orthorhombic PbBr₂(101) covered by orthorhombic TiB(001) was studied in r²SCAN+rVV10 with HSE06 band edges (remark: this method failed a lab check: a barrier's change between two metals on one substrate), where its p-type Schottky barrier equals 3.01 eV.
Within r²SCAN with HSE06 band edges, a crystalline Cr₃Pt/a-HfO₂ gate stack (remark: a learned potential made the glass; doubtful) is found to have a p-type Schottky barrier of 3.709 eV.
Within r²SCAN with hybrid band edges, a-Zr₀.₉Sc₀.₁O₁.₁₉N₀.₅₁ on top of GaN (remark: a learned potential made the glass) is found to have a valence-band offset ΔEv (hole barrier) of 0.136 eV.
crystalline Ti3HfN4 on amorphous ZrO2 with 7 O/nm² between them was studied in r²SCAN with HSE06 band edges (remark: a learned potential made the glass; doubtful), where its p-type Schottky barrier equals 2.955 eV.
a-Si₀.₈Dy₀.₂O₁.₉ on top of 4H-SiC was studied in r²SCAN with hybrid band edges (remark: a learned potential made the glass; 4f levels left out), where its valence-band offset ΔEv (hole barrier) equals 2.882 eV.
a Hf₃Nb/a-ZrO₂ gate stack was studied in r²SCAN with HSE06 band edges (remark: a learned potential made the glass; doubtful), where its p-type Schottky barrier equals 4.216 eV.
Within r²SCAN with HSE06 band edges, a crystalline MoNb/a-ZrO₂ gate stack, with 4.5 interfacial O atoms per nm² (remark: a learned potential made the glass; doubtful) is found to have a p-type Schottky barrier of 3.854 eV.
a crystalline Mo₃VN₄/a-ZrO₂ gate stack was studied in r²SCAN with HSE06 band edges (remark: a learned potential made the glass; doubtful), where its p-type Schottky barrier equals 4.068 eV.
a-P₀.₆Hf₀.₄O₁.₉₇N₀.₂₂ on top of 4H-SiC was studied in r²SCAN with hybrid band edges (remark: a learned potential made the glass), where its valence-band offset ΔEv (hole barrier) equals 1.584 eV.
Within r²SCAN with HSE06 band edges, a crystalline VW/a-Al₂O₃ gate stack (remark: a learned potential made the glass; doubtful) is found to have a p-type Schottky barrier of 4.101 eV.
crystalline Cr3Mo on amorphous ZrO2 was studied in r²SCAN with HSE06 band edges (remark: a learned potential made the glass; doubtful), where its p-type Schottky barrier equals 3.907 eV.
Within r²SCAN+rVV10 with HSE06 band edges, P63/mmc Ta4AlC3(0001) on I4/mcm TlInSe2(100) (remark: this method failed a lab check: a barrier's change between two metals on one substrate) is found to have a p-type Schottky barrier of 0.68 eV.
Within r²SCAN with HSE06 band edges, a largely disordered V₃Y/a-Al₂O₃ gate stack (remark: a learned potential made the glass; doubtful) is found to have a p-type Schottky barrier of 4.944 eV.
Within r²SCAN with HSE06 band edges, an In₃Be/a-ZrO₂ gate stack (remark: a learned potential made the glass; doubtful) is found to have a p-type Schottky barrier of 4.123 eV.
a Ru₃Zr/a-Al₂O₃ gate stack was studied in r²SCAN with HSE06 band edges (remark: a learned potential made the glass; doubtful), where its p-type Schottky barrier equals 4.179 eV.
a W₃Fe/a-Al₂O₃ gate stack was studied in r²SCAN with HSE06 band edges (remark: a learned potential made the glass; doubtful), where its p-type Schottky barrier equals 4.32 eV.
Within r²SCAN+rVV10 with HSE06 band edges, orthorhombic PdSe₂(001) covered by tetragonal WSi₂(001) (remark: this method failed a lab check: a barrier's change between two metals on one substrate) is found to have a p-type Schottky barrier of 0.35 eV.
a largely disordered La₃Ti/a-HfO₂ gate stack was studied in r²SCAN with HSE06 band edges (remark: a learned potential made the glass; doubtful), where its p-type Schottky barrier equals 4.614 eV.
Within r²SCAN with HSE06 band edges, Rh3Sn on amorphous SiO2 (remark: a learned potential made the glass; doubtful) is found to have a p-type Schottky barrier of 4.75 eV.
Within r²SCAN with HSE06 band edges, a crystalline Hf₃NbN₄/a-HfO₂ gate stack, with 7 interfacial O atoms per nm² (remark: a learned potential made the glass; doubtful) is found to have a p-type Schottky barrier of 3.342 eV.
a Zn₃Pt/a-HfO₂ gate stack was studied in r²SCAN with HSE06 band edges (remark: a learned potential made the glass; doubtful), where its p-type Schottky barrier equals 3.852 eV.
Within r²SCAN with HSE06 band edges, crystalline TaTiN2 on amorphous Al2O3 (remark: a learned potential made the glass; doubtful) is found to have a p-type Schottky barrier of 2.759 eV.
Within r²SCAN with hybrid band edges, a-Ta₀.₇Al₀.₃O₂.₂ on top of GaN (remark: a learned potential made the glass) is found to have a valence-band offset ΔEv (hole barrier) of 1.272 eV.
Zr3Pb on amorphous ZrO2 was studied in r²SCAN with HSE06 band edges (remark: a learned potential made the glass; doubtful), where its p-type Schottky barrier equals 4.201 eV.
a largely disordered CaMo/a-HfSiO₄ gate stack, with 7 interfacial O atoms per nm² was studied in r²SCAN with HSE06 band edges (remark: a learned potential made the glass; doubtful), where its p-type Schottky barrier equals 5.014 eV.
Within r²SCAN+rVV10 with HSE06 band edges, VS₂/1L-BiOI (remark: this method failed a lab check: a barrier's change between two contacts, against spectra) is found to have a p-type Schottky barrier of 1.259 eV.
Within r²SCAN with HSE06 band edges, a crystalline Hf₃NbC₄/a-Al₂O₃ gate stack, with 7 interfacial O atoms per nm² (remark: a learned potential made the glass; doubtful) is found to have a p-type Schottky barrier of 4.12 eV.
a Zr₃Bi/a-SiO₂ gate stack was studied in r²SCAN with HSE06 band edges (remark: a learned potential made the glass; doubtful), where its p-type Schottky barrier equals 5.147 eV.
Within r²SCAN with HSE06 band edges, a Bi₃Zr/a-ZrO₂ gate stack (remark: a learned potential made the glass; doubtful) is found to have a p-type Schottky barrier of 4.008 eV.
Within r²SCAN with HSE06 band edges, a NiTi/a-Al₂O₃ gate stack (remark: a learned potential made the glass; doubtful) is found to have a p-type Schottky barrier of 4.515 eV.
YZr on amorphous Al2O3 was studied in r²SCAN with HSE06 band edges (remark: a learned potential made the glass; doubtful), where its p-type Schottky barrier equals 5.068 eV.
a CoMo/a-ZrO₂ gate stack was studied in r²SCAN with HSE06 band edges (remark: a learned potential made the glass; doubtful), where its p-type Schottky barrier equals 3.785 eV.